First-principles data

With GFN1-xTB (tight binding), we obtain for Al2PAs (R3m) (on the lattice of Ga2PAs) a shear modulus (VRH average) of 30.22 GPa, a Young's modulus E in the Hill approximation of 74.32 GPa, an elastic stiffness c11 of 92.28 GPa, an elastic stiffness c12 of 27.43 GPa, an elastic stiffness c13 of 19.20 GPa and an elastic stiffness c33 of 96.22 GPa. Calculations on MnMoGe2 (P2_1, #4) (ε_biax = +2% in the (001) plane) with WC yield a net magnetization of 0.6 μB/atom. With PBEsol+D3, we obtain for Hg2SSe (P-4m2, #115) (ε_biax = +0.5% in the (001) plane) a computed band gap of 0.0 eV. With DFT-HSE06, we obtain for a 2D sheet of TiPt2S2Se4 (+2% uniaxial strain along the shortest lattice vector) (remark: doubtful) an EA of 4.7 eV. Calculations on InGa5Al2P8 (Cm) with PET-MAD-S 1.6 (machine-learned potential) yield a shear modulus (VRH average) of 46.25 GPa and a Young's modulus E in the Hill approximation of 115.8 GPa. With DFT-PBEsol, we obtain for calcium phosphide (P-3m1, #164) a volume per atom of 25 A^3/atom. With DFT-HSE06, we obtain for a 2D sheet of GeSb2S4 (remark: doubtful: the step to a band edge, which was taken from another method's bands, may not hold here) a computed band gap of 0.3 eV. Calculations on a 2D sheet of cobalt chloride with r2SCAN+rVV10 yield a largest local spin magnetic moment μ_spin of 2.604 μ_B. As measured, ScAlO3 (perovskite, Pnma) has a density of 4.28 g/cm³. With DFT-PBE, we obtain for scandium aluminate (R32, #155) a mass density of 3.864 g/cm³, an average nearest-neighbor distance ⟨d_NN⟩ of 1.971 Å, an a of 5.105 Å, a unit-cell parameter c of 13.70 Å and an average Sc-site bond length (6 nearest neighbors) of 2.122 Å. Calculations on ErNi4Ag (F-43m) with DFT-PBE (remark: doubtful) yield a DOS near E_F (about ±0.2 eV) of 2.601 states/eV per atom and a spin polarisation near the Fermi level of -72.11 %. With PBE0, we obtain for Na6SbBi (P-6m2, #187) (uniaxial [0001] strain of -1%) a computed band gap of 1.3 eV. Calculations on Sn4Pb4C5Ge3 (P3m1) with rev-vdW-DF2 yield a volume per atom of 22 A^3/atom. With PET-OMat-S (machine-learned potential), we obtain for Tl3PBr6 (Fm-3m) (at 1 GPa) a volume per atom of 34 A^3/atom. With PBE+D3(BJ), we obtain for alpha-beryllium iodide (+1.6% [001] uniaxial strain, lateral dimensions fixed) (remark: doubtful: a control may not isolate what it is meant to, or may not be quite as described) a strain energy of 0.780 meV/atom and a tension-positive uniaxial stress of 0.499 GPa. With DFT-r2SCAN, we obtain for H4NF (P6_3mc, #186) (remark: doubtful) a reciprocal of the direction-averaged inverse hole effective mass of 7.313 m0. With MACE-MPA-0 (machine-learned potential), we obtain for InGaAlAs3 (P3m1, #156) (ε_biax = -3% in the (0001) plane) a volume per atom of 24 A^3/atom. With rev-vdW-DF2, we obtain for PdReS2Se2 (P3m1, #156) a DOS near E_F (about ±0.2 eV) of 0.586 states/eV per atom, a spin polarisation near the Fermi level of 67.00 % and a largest local spin magnetic moment μ_spin of 0.743 μ_B. Calculations on ScAlN2 (C2/m, #12) with PET-OMat-S (machine-learned potential) yield a volume per atom of 10 A^3/atom. With PET-OMAD-S (machine-learned potential), we obtain for GaAlPAs (Pmm2, #25) (uniaxial [010] strain of -1.6%) a volume per atom of 21 A^3/atom. With MACE-MPA-0 (machine-learned potential), we obtain for Cu2AgAl (Fm-3m) a formation energy per atom of -0.1 eV per atom. Calculations on CrFeCl4 (Cm, #8) with rev-vdW-DF2 yield a net magnetization of 1.3 μB/atom. Calculations on CoNi3Si8 (Pm-3m, #221) (-1.5% biaxial (111) strain at constant perpendicular cell length) with GFN1-xTB (tight binding) yield a strain energy of 4.890 meV/atom and an average in-plane stress (σ_xx + σ_yy)/2 (tensile > 0) of -3.908 GPa. With MACE-MPA-0 (machine-learned potential), we obtain for GeSi3 (P-4m2, #115) (ε_biax = -3% in the (100) plane) a softest optical mode frequency at q = 0 (negative if unstable) of 122.8 cm⁻¹. Calculations on RbSrLaMoO6 (F-43m, #216) with DFT-PBEsol yield a computed band gap of 1.8 eV.